Simulation summary

| compound | space group | system | functional | remark | result |
|---|---|---|---|---|---|
| BaTiNb2O8 | C2/m | - | DFT (PBEsol) | doubtful | m_h* (harmonic average over directions) 2.210 mₑ |
| Na3Ag2AuF6 | C2/m | (001)-plane biaxial strain: +1.6%, cell clamped out of plane | DFT (PBEsol) | - | ΔE vs. the undeformed cell 1.470 meV/atom; mean in-plane stress (negative in compression) 0.942 GPa |
| geikielite (magnesium metatitanate) | - | biaxially strained by +1% in the (11-20) plane | DFT (PBEsol) | - | ΔE vs. the undeformed cell 1.900 meV/atom; mean in-plane stress (negative in compression) 2.943 GPa |
| BiInSb2S6 | Imm2 | - | MS-B86bl | - | calculated VBM–CBM gap 0.00 eV |